Computed values

Formula, Symmetry, System, Method, Remark, Result
S₅TeZr₃, #157, -, rev-vdW-DF2, -, V/N 24.2 Å^3/atom
CuGeSiP3, Cc, -, PBEsol, -, heat of formation -0.17 eV atom⁻¹
Cl₆CuRb₂V, #164, -, LDA, doubtful: it includes the strain energy of another functional's geometry, heat of formation -1.54 eV atom⁻¹
AgAl3In2Se8, P-4, -, vdW-DF-cx, -, CBM effective mass 0.17 mₑ
Ba₂CaOP₂Sr, #67, -, SevenNet-0 (machine-learned potential), -, heat of formation -1.64 eV atom⁻¹
Pt₅Zn₃, #65, under uniaxial strain of +2% in the [001] direction, PBEsol, -, density of electronic states g(E) within roughly 0.2 eV on either side of the Fermi level 0.525 states/eV per atom; E(ε) − E(0) 2.345 meV atom⁻¹; stress along the uniaxial loading direction (positive for tension) 2.963 GPa
HgMg₃Se₃Te, #44, -, HSE06, -, V/N 28.7 Å^3/atom
As₂CaGeO₈, #12, -, r2SCAN, -, heat of formation -1.88 eV atom⁻¹